DFT results

Task: estimate the the study of a defect (r2SCAN, against HSE06's band edges) result for a vacancy on the O sublattice (V_O) in yttrium hafnate pyrochlore.
Answer: oxygen vacancy formation energy (oxygen-poor limit, E_F at midgap) -2.56 eV